Compound & Symmetry & System & Method & Energy relative to the C2 order with 100% unlike pairs [meV/atom] \\
\hline
LaO$_7$Si$_2$Y & C2/m, #12 & C2 order with 67% unlike pairs & r2SCAN & 1.144 \\